HISS run on N_O near the a-HfO2/a-InGa3Zn2O8 interface, site in the amorphous HfO2 film, 5.5 Å off interface 1, CN = 4 (Hf) (remark: one site in one model; shallow levels aren't counted; includes a wider rearrangement of the stack; a more oxidized form may be more stable) finished: preferred charge state for a Fermi level at the valence band top of amorphous InGa3Zn2O8 = 5 e, stable charge state at the CBM of amorphous InGa3Zn2O8 = -1 e
r²SCAN run on excess Pd atom in non-crystalline Ta75Si25, initially placed in the largest voids and relaxed, averaged over sites (remark: this method missed its lab check; a learned potential made the glass; single hops understate the barrier to diffusion) finished: single-hop diffusion barrier, easiest hop = 0.81 eV, solution energy at the transition state of the lowest-barrier hop (bulk Pd reference) = 1.47 eV
PBEsol on HSE06 geometries run on 4H-silicon carbide (P63mc), boron-magnesium pair (B_Si–Mg_Si), 4H polytype, charge -1, spin 1, on the quasi-cubic site of Si and the quasi-cubic site of Si, about C1 symmetry, nucleus: Si with 4 C at 1.87 to 1.91 Å, 1.89 Å from the atom with the most spin (remark: the ground state is unsure) finished: integrated spin magnetization in the atom's Voronoi volume = 0.015 electrons
RPBE run on F diffusion along the Cu(111)/N-terminated WC-type TaN(0001) coincidence interface, commensurate 4:3 interface supercell, rotated 30°, TaN strained -0.6%/-0.6% (remark: the same calculation in r2SCAN missed its lab check; an idealized interface) finished: Ea along [-101], with any defect formation energy included = 0.71 eV, Ea along [1-21], with any defect formation energy included = 0.71 eV